| compound | symmetry | method | volume [Å³/atom] |
|---|---|---|---|
| Ta₂GaC | R-3m | r²SCAN | 14.4 |